DFT results

| Formula | Space group | Case | Method | Remark | Result |
|---|---|---|---|---|---|
| BiNbCl8 | C2/m | - | PBE+D3(BJ) | - | formation energy -1.17 eV per atom |
| CuCr2S4 | C2/m | - | PBEsol | not the ground state | density of states within about 0.2 eV of the Fermi level 0.550 states/eV per atom; spin polarisation near the Fermi level -3.87 %; largest spin moment on one atom 1.082 μB; energy relative to the Fd-3m structure 70.27 meV/atom |
| Mn3CoTi2O8 | I212121 | - | PBE+U | - | formation energy -2.55 eV per atom |
| ScTlMo2O8 | P-3m1 | +2.4% [0001] uniaxial strain, lateral dimensions fixed | PBEsol | doubtful | electron effective mass 1.33 electron masses |